First-principles data

Ga₂O₃ with an amorphous structure, Ga atom (with a share of the trapped electrons; neighbours O at 1.92, 2.04 and 2.27 Å; nearest metal Ga at 2.49 Å; 4.92 Å from the defect) at interstitial H (charge -1; as a hydroxyl; nearest metals Ga at 2.3 Å, Ga at 2.5 Å, Ga at 2.6 Å, Ga at 2.9 Å and Ga at 3.2 Å)
functional: r2SCAN ΔSCF
remark: not checked against measurements; a learned potential made the glass; metals trap two of the electrons, and in HSE06 such forms are almost never as stable as charge +1; includes a lasting rearrangement of the glass; without the cell's charged background, about 0.2 eV higher per unit of positive charge
core-level Ga 2p binding-energy shift (relative to its element's mean in the defect-free film): -0.94 eV

a-In–Ga–Zn–O with cation ratio In:Ga:Zn = 1:3:2, Ga atom (with a share of the trapped electrons; neighbours O at 1.85, 2.01 and 2.08 Å; nearest metal Zn at 2.57 Å; 1.59 Å from the defect) at an O vacancy holding one H (charge -1; as H on metal; the missing O was bonded to 1 In, 1 Ga and 1 Zn; nearest metals Zn at 1.5 Å, Ga at 1.6 Å, In at 2.4 Å, Ga at 3.1 Å and Zn at 3.3 Å)
functional: HSE06 ΔSCF on r2SCAN geometries
remark: not checked against measurements; a learned potential made the glass; the structure isn't a minimum in HSE06; metals trap two of the electrons, and in HSE06 such forms are almost never as stable as charge +1; without the cell's charged background, about 0.2 eV higher per unit of positive charge
core-level Ga 2p binding-energy shift (relative to its element's mean in the defect-free film): -0.52 eV

low-density amorphous InGaZnO₄ (5.53 g/cm³), Ga atom (neighbours O at 1.84, 1.85 and 1.89 Å; H at 1.58 Å; nearest metal Zn at 3.01 Å; 1.58 Å from the defect) at an O vacancy holding one H (charge -1; as H on metal; the missing O was bonded to 2 In and 1 Ga; nearest metals Ga at 2.0 Å, In at 2.6 Å, In at 2.9 Å, Ga at 2.9 Å and Zn at 3.3 Å)
functional: LAK ΔSCF on r2SCAN geometries
remark: not checked against measurements; a learned potential made the glass; metals trap two of the electrons, and in HSE06 such forms are almost never as stable as charge +1; without the cell's charged background, about 0.2 eV higher per unit of positive charge
core-level Ga 2p binding-energy shift (relative to its element's mean in the defect-free film): -0.31 eV

non-crystalline Ga-Zn oxide of metal composition Ga:Zn = 2:1, Ga atom (neighbours O at 1.82, 1.84, 1.89 and 1.91 Å; nearest metal Ga at 3.24 Å; 2.31 Å from the defect) at interstitial H (charge +1; as a hydroxyl; nearest metals Ga at 2.2 Å, Ga at 2.3 Å, Ga at 2.6 Å, Ga at 2.8 Å and Ga at 3.4 Å)
functional: r2SCAN ΔSCF
remark: not checked against measurements; a learned potential made the glass; without the cell's charged background, about 0.2 eV higher per unit of positive charge
core-level Ga 2p binding-energy shift (relative to its element's mean in the defect-free film): 0.06 eV

a-In–Ga–Zn–O with cation ratio In:Ga:Zn = 1:4:1, Ga atom (neighbours O at 1.83, 1.85, 1.87 and 1.89 Å; nearest metal Zn at 3.06 Å), quenched structure 2, no defects
functional: HSE06 ΔSCF on r2SCAN geometries
remark: not checked against measurements; a learned potential made the glass
core-level Ga 2p binding-energy shift (relative to its element's mean in the defect-free film): -0.02 eV